Computed values

Hf3InN (Cmcm, No. 63) by TM → N(E) within ~0.4 eV of EF 0.497 states/eV per atom
SnPt2S4Se2 (P3m1) by rVV10 → B0 47 GPa
SrLaNi2N2 (P-4m2, No. 115) by PET-OMat-S (machine-learned potential) → B0 101 GPa
CaPd2P2 (P4/mmm, No. 123) by PBEsol+DMFT → largest local d moment surviving at long times in the paramagnet 0.030 Bohr magnetons, largest instantaneous d-shell magnetic moment 0.693 Bohr magnetons, effective mass enhancement 1.019
NbAu2 (P6/mmm, No. 191), at 4 GPa by HSE06 (remark: without LO-TO splitting) → ω_max(Γ) 178 cm^-1
ordered In0.25Al0.75Sb (Pmm2, No. 25) by r2SCAN → volume 30.8 Å^3/atom
W2CSi (Pmc21) by PET-MAD-S 1.6 (machine-learned potential) (remark: without LO-TO splitting) → ω_max(Γ) 712 cm^-1
CuSn2Sb (R-3m, No. 166) by PBEsol → E_f 0.08 eV atom⁻¹